{"formula": "In3 Pt1 Zr4", "sg": "P4/mmm, No. 123", "xc": "r²SCAN", "volume [Å³ per atom]": 21.0}